Computed values

formula, symmetry, method, a-axis lattice constant [Å], unit-cell edge length c [Å]
W2MoS4Se2, P-6m2, r²SCAN+D3(BJ), 3.207, 19.53